DFT results

With PET-OMAD-S (machine-learned potential), we obtain for an Y2AuAg3(1 1 0) slab [P4mm] (5.2 Å thick film) a surface energy of 1.0 J/m2.
Calculations on the (100) surface of TiV5 [Cmmm] (8.6 Å film) with DFT-PBEsol yield a surface energy of 2.5 J/m2.
Calculations on the (100) surface of RbAuS2 [Cmcm] (8.5 Å film) with DFT-PBEsol yield a surface energy of 0.2 J/m2.
Calculations on a Hf2CoN2(0 0 1) slab [I4/mmm] (5.8 Å thick film) with DFT-PBEsol yield a surface energy of 1.6 J/m2.
With optPBE-vdW, we obtain for a GaB3N3P(11-20) slab [P3m1] (5.8 Å thick film) (remark: doubtful: it includes the strain energy of another functional's geometry) a surface energy of -0.7 J/m2.
With DFT-PBEsol, we obtain for a Ca4LaSe5(0 0 1) slab [I4/mmm] (14.8 Å thick film) a surface energy of 0.5 J/m2.
With r2SCAN+SOC, we obtain for a W5Ag3(1 0 0) slab [Immm] (8.3 Å thick film) a surface energy of 2.6 J/m2.
With r2SCAN+rVV10, we obtain for a Hf2Au3Cu(1 1 0) slab [P4mm] (4.9 Å thick film) a surface energy of 1.5 J/m2.